Calculated properties

crystal	space group	case	theory	remark	result
monoclinic Sc6S5	C2/m, monoclinic	V_Sc^× defect (site 2 of 2), supercell of 33 atoms, under sulfur-rich conditions	PET-OMat-S (machine-learned potential)	-	ΔE_f -1.85 eV
trigonal Rb2AgCoCl6	P-3m1, trigonal	(10-10) face, 11.8 Å slab	PBEsol+U	doubtful: it includes the strain energy of another functional's geometry	specific surface energy 0.11 J/m^2
Nb3Rh	Pm-3n	Sb substituting for Rh, 1 in 8	DFT-LDA	-	electronic DOS in a window of about ±0.4 eV centered on the Fermi energy 0.916 states/eV per atom
tetragonal V8Pt	I4/mmm, tetragonal	(101) face, 8.6 Å slab	GAM	-	electronic DOS in a window of about ±0.2 eV centered on the Fermi energy 1.223 states/eV per atom